PET-MAD-S 1.6 (machine-learned potential) gives BaSrPtSi (barium strontium platinum silicide) [R3m, rhombohedral] a lowest optical phonon at the zone centre (negative if imaginary) of 60.15 cm⁻¹.